We ran rev-vdW-DF2 on one iridium atom incorporated on the cobalt sublattice of CoSi at 0.9 Å below the Co/Si-terminated (100) face (remark: this method missed its lab check on pure metals) and found that its segregation energy relative to the equivalent site 4.3 Å below the surface (negative if this site is favored) is -0.52 eV.